Simulation summary

PBEsol on HSE06 geometries predicts that Pt on Si's site in beta-Si3N4 (P63/m) (charge +1, spin 1/2, about Cs symmetry, nucleus: N with 2 Si at 1.76 Å and 1 Pt at 2.00 Å, 2.0 Å from the atom with the most spin) has an a_iso(¹⁴N) of 2.21 MHz, a nitrogen-14 anisotropic hyperfine parameter (A∥ − a)/2 of 5.93 MHz, a ¹⁴N NQCC of 3.65 MHz and a spin-up minus spin-down electron count in the atom's Voronoi cell of 0.114 electrons.